Simulation summary

At the optB88-vdW//rev-vdW-DF2 level, the reaction Ir(CH2CHCHCH2)Cp(g) + 47/4 O2(g) → Ir(s) + 9 CO2(g) + 11/2 H2O(g) (remark: this method missed its lab check, putting depositions too far uphill) shows an electronic reaction energy of -50.60 eV, a reaction free energy with each gas at 1 bar (200 °C) of -51.18 eV, a reaction free energy with each gas at 1 bar (300 °C) of -51.38 eV and a reaction free energy with each gas at 1 bar (400 °C) of -51.58 eV. According to optB88-vdW//rev-vdW-DF2, the reaction 1/2 [RuCl2(CO)3]2(g) + SiH4(g) → Ru(s) + SiCl2(g) + 3 CO(g) + 2 H2(g) (remark: this method missed its lab check, putting depositions too far uphill) has an electronic reaction energy of 3.02 eV, a reaction free energy with each gas at 1 bar (200 °C) of -0.35 eV, a reaction free energy with each gas at 1 bar (300 °C) of -0.98 eV and a reaction free energy with each gas at 1 bar (400 °C) of -1.61 eV. At the RPBE//rev-vdW-DF2 level, the reaction Ta(CH3)3Cl2(g) + 2 SiCl4(g) + 13/2 H2(g) → TaSi2(s) + 3 CH4(g) + 10 HCl(g) (remark: this method missed its lab check, putting depositions too far uphill) shows an electronic reaction energy of 3.09 eV, a reaction free energy with each gas at 1 bar (200 °C) of 1.01 eV, a reaction free energy with each gas at 1 bar (300 °C) of 0.52 eV and a reaction free energy with each gas at 1 bar (400 °C) of 0.05 eV. According to optB88-vdW//rev-vdW-DF2, the reaction CoCp(CO)2(g) + 6 SiH2Cl2(g) → CoSi2(s) + 4 SiHCl3(g) + 5/2 C2H2(g) + 2 CO(g) + 4 H2(g) (remark: this method missed its lab check, putting depositions too far uphill) has an electronic reaction energy of 5.19 eV, a reaction free energy with each gas at 1 bar (200 °C) of 1.41 eV, a reaction free energy with each gas at 1 bar (300 °C) of 0.73 eV and a reaction free energy with each gas at 1 bar (400 °C) of 0.03 eV. According to RPBE//rev-vdW-DF2, the reaction 3 RhCl(PF3)2(g) + 11 SiH2I2(g) → Rh3Si4(s) + 11/2 SiI4(g) + 6 PF3(g) + 3/2 SiCl2(g) + 11 H2(g) (remark: this method missed its lab check, putting depositions too far uphill) has an electronic reaction energy of -3.97 eV, a reaction free energy with each gas at 1 bar (200 °C) of -9.56 eV, a reaction free energy with each gas at 1 bar (300 °C) of -10.57 eV and a reaction free energy with each gas at 1 bar (400 °C) of -11.59 eV. According to optB88-vdW//rev-vdW-DF2, the reaction Mo((CH3)3CN)2(N(CH3)2)2(g) + 7/2 CH3OH(g) → Mo(s) + 4 HN(CH3)2(g) + 7/2 CO(g) + 4 CH4(g) (remark: this method missed its lab check, putting depositions too far uphill) has an electronic reaction energy of 2.58 eV, a reaction free energy with each gas at 1 bar (200 °C) of -2.77 eV, a reaction free energy with each gas at 1 bar (300 °C) of -3.78 eV and a reaction free energy with each gas at 1 bar (400 °C) of -4.76 eV. At the RPBE//rev-vdW-DF2 level, the reaction [RuCl2(CO)3]2(g) + 8 SiHCl3(g) → Ru2Si3(s) + 5 SiCl4(g) + 6 CO(g) + 8 HCl(g) (remark: this method missed its lab check, putting depositions too far uphill) shows an electronic reaction energy of 5.67 eV, a reaction free energy with each gas at 1 bar (200 °C) of -1.03 eV, a reaction free energy with each gas at 1 bar (300 °C) of -2.31 eV and a reaction free energy with each gas at 1 bar (400 °C) of -3.57 eV. According to rev-vdW-DF2, the deposition of CoSi(s) from CoH(PF3)4(g) and 1/3 Si3H8(g), releasing 4 PF3(g) and 11/6 H2(g) (remark: this method missed its lab check, putting depositions too far uphill) has an electronic reaction energy of 0.64 eV, a reaction free energy with each gas at 1 bar (200 °C) of -2.74 eV, a reaction free energy with each gas at 1 bar (300 °C) of -3.37 eV and a reaction free energy with each gas at 1 bar (400 °C) of -4.00 eV. According to optB88-vdW//rev-vdW-DF2, the reaction Ti(N(CH3)2)3Cp(g) + 3 Al(C2H5)3(g) → Al3Ti(s) + 3 CH3NCH2(g) + 23/2 C2H4(g) + 7/2 H2(g) (remark: this method missed its lab check, putting depositions too far uphill) has an electronic reaction energy of 12.52 eV, a reaction free energy with each gas at 1 bar (200 °C) of 1.84 eV, a reaction free energy with each gas at 1 bar (300 °C) of -0.08 eV and a reaction free energy with each gas at 1 bar (400 °C) of -1.98 eV. At the RPBE//rev-vdW-DF2 level, the reaction NbCp(CO)4(g) + 2/3 Si3H8(g) → NbSi2(s) + 5/3 CH3CCH(g) + 4 CO(g) + 11/6 H2(g) (remark: this method missed its lab check, putting depositions too far uphill) shows an electronic reaction energy of 3.50 eV, a reaction free energy with each gas at 1 bar (200 °C) of -0.61 eV, a reaction free energy with each gas at 1 bar (300 °C) of -1.40 eV and a reaction free energy with each gas at 1 bar (400 °C) of -2.19 eV. According to RPBE//rev-vdW-DF2, the reaction WBr5(g) + 9/4 Si2H6(g) → WSi2(s) + 5/2 SiBr2(g) + 27/4 H2(g), per WBr5 consumed (remark: this method missed its lab check, putting depositions too far uphill) has an electronic reaction energy of -0.77 eV, a reaction free energy with each gas at 1 bar (200 °C) of -4.40 eV, a reaction free energy with each gas at 1 bar (300 °C) of -5.08 eV and a reaction free energy with each gas at 1 bar (400 °C) of -5.77 eV. At the r2SCAN+rVV10//rev-vdW-DF2 level, the reaction RhF6(g) + 7 AlI3(g) → RhAl(s) + 6 AlFI2(g) + 9/2 I2(g) (remark: this method missed its lab check, putting depositions too far uphill) shows an electronic reaction energy of -8.21 eV, a reaction free energy with each gas at 1 bar (200 °C) of -10.01 eV, a reaction free energy with each gas at 1 bar (300 °C) of -10.37 eV and a reaction free energy with each gas at 1 bar (400 °C) of -10.73 eV. According to rev-vdW-DF2, the reaction RhF6(g) + 5/2 SiH2Cl2(g) → RhSi(s) + 3/2 SiF4(g) + 5 HCl(g) (remark: this method missed its lab check, putting depositions too far uphill) has an electronic reaction energy of -12.84 eV, a reaction free energy with each gas at 1 bar (200 °C) of -14.57 eV, a reaction free energy with each gas at 1 bar (300 °C) of -14.92 eV and a reaction free energy with each gas at 1 bar (400 °C) of -15.26 eV. According to r2SCAN+rVV10//rev-vdW-DF2, the reaction Cu(hfac)2(g) + 4 [AlH(CH3)2]2(g) → CuAl2(s) + 2 Al(hfac)(CH3)2(g) + 4 Al(CH3)3(g) + 4 H2(g) (hfac: hexafluoroacetylacetonate) (remark: this method missed its lab check, putting depositions too far uphill) has an electronic reaction energy of -2.42 eV, a reaction free energy with each gas at 1 bar (200 °C) of -5.99 eV, a reaction free energy with each gas at 1 bar (300 °C) of -6.68 eV and a reaction free energy with each gas at 1 bar (400 °C) of -7.37 eV. According to RPBE//rev-vdW-DF2, the reaction 2 Co(acac)2(g) + 9 AlH3(N(CH3)3)(g) → Co2Al9(s) + 5 N(CH3)3(g) + 4 CH3CHCH2(g) + 4 C2H4(g) + 4 HCN(g) + 8 CO(g) + 47/2 H2(g) (acac: acetylacetonate) (remark: this method missed its lab check, putting depositions too far uphill) has an electronic reaction energy of 12.36 eV, a reaction free energy with each gas at 1 bar (200 °C) of -16.38 eV, a reaction free energy with each gas at 1 bar (300 °C) of -21.55 eV and a reaction free energy with each gas at 1 bar (400 °C) of -26.74 eV. At the r2SCAN+rVV10//rev-vdW-DF2 level, the reaction TiBr4(g) + 7/2 [AlH(CH3)2]2(g) → TiAl2(s) + 4 Al(CH3)2Br(g) + AlH2(CH3)(g) + 5 CH4(g) (remark: this method missed its lab check, putting depositions too far uphill) shows an electronic reaction energy of -1.23 eV, a reaction free energy with each gas at 1 bar (200 °C) of -4.57 eV, a reaction free energy with each gas at 1 bar (300 °C) of -5.29 eV and a reaction free energy with each gas at 1 bar (400 °C) of -6.00 eV.